compound & method & remark & result \\
\hline
MoOCl* → MoO* + Cl* on the Mo/N-terminated β-Mo$_2$N(001) surface & r²SCAN+rVV10//rev-vdW-DF2 & this method puts whole depositions too far uphill & reaction energy (each species adsorbed separately) 1.02 eV \\
gas-phase reaction AlCpCl2 → AlCl2 + Cp & r²SCAN+rVV10//PBE0-D3(BJ) & not checked against measurements & reaction enthalpy at 298 K 321.9 kJ/mol \\